Simulation summary

RPBE ΔSCF on r2SCAN+rVV10 geometries run on pristine Rh(111), surface Rh atom (bonded to 9 Rh, and to I of the adsorbate; level with the adsorbate-free surface's top heavy atom; one of 6 alike) beside reacted SiH2I2 (split into SiH (on Rh), H (on Rh) and 2 × I (on Rh)), coverage 1.01 × 10¹⁴ cm⁻² (remark: its lab check passed, but had no case like this; other products may be lower) finished: Rh 3d5/2 core-level binding energy relative to EF (calibrated against one experimental peak) = 306.92 eV, EB(Rh 3d5/2) − EB(substrate Rh 3d5/2) = -0.30 eV